r2SCAN run on NbTlB2O6 in Pna2_1 finished: net spin moment = 0.0 μB per atom
r2SCAN run on Zr2O in P-3m1 finished: net spin moment = 0.0 μB per atom